Simulation summary

surface step Al(CH3)3(ads) → Al(CH3)2(ads) + CH3(ads) on Al/Co-terminated CoAl(110) with a preadsorbed Cl coverage of 6.6 nm⁻², 0.91 nm² of surface per periodic cell by rev-vdW-DF2 (remark: this method missed its lab check on clean surfaces' barriers; the saddle has no imaginary mode on a rigid slab; the layer rearranges into a higher form than its reference, and a lower one may exist; any barrier to entering the layer is left out; DFT didn't follow the whole path) → transition-state level on the energy profile, with the gas-phase reactant as zero -0.22 eV
amorphous indium-zinc oxide (1:2 In:Zn), O atom (bonded to 1 In and 3 Zn; 3.09 Å from the defect) at an O vacancy (charge 0; the missing O was bonded to 3 In and 2 Zn; nearest metals Zn at 1.6 Å, In at 1.9 Å, In at 2.4 Å, Zn at 2.4 Å and In at 2.7 Å) by r2SCAN (remark: not checked against measurements; a learned potential made the glass; includes a lasting rearrangement of the glass; with the core hole its sign may differ) → initial-state O 1s core-level shift (CLS) from the mean O binding energy in the defect-free film 0.50 eV, O 1s binding energy shift without final-state effects, relative to the same atom in the absence of the defect 0.04 eV
β-gallium oxide, beryllium–titanium defect pair (BeGa–TiGa), charge +1, spin 1/2, on the Ga site with 4 O at a mean 1.84 Å and the Ga site with 6 O at a mean 2.00 Å, about Cs symmetry, nucleus: Ti with 6 O at 1.87 to 2.10 Å, part of the defect, 3.51 Å from the atom with the most spin by r²SCAN on HSE06 geometries (remark: not checked against measurements) → CQ(⁴⁷Ti) 21.0 MHz
Cl-covered Si0.5Ge0.5(100) surface (2×1, 1 Cl on each dimer atom), etch step (*Ge)2GeCl2 → the surface without it + GeCl2(g) (GeCl2 leaving; once the site has reacted with 1 HCl), at the Ge that starts bonded to Cl at 2.17, Cl at 2.18, Ge at 2.45 and Ge at 2.46 Å, whose 2.45 Å bond breaks, whose 2.46 Å bond breaks, 1.22 nm² cell by HSE06-D3(BJ)//r²SCAN+rVV10 (remark: r2SCAN+rVV10 missed its lab check on barriers; includes the strain of a crowded layer; one random arrangement of the alloy) → reaction barrier height 1.68 eV, Ea,rev (from an intermediate) 0.77 eV, effective barrier (largest energy rise from an earlier to a later state along the pathway, including desorption) 2.13 eV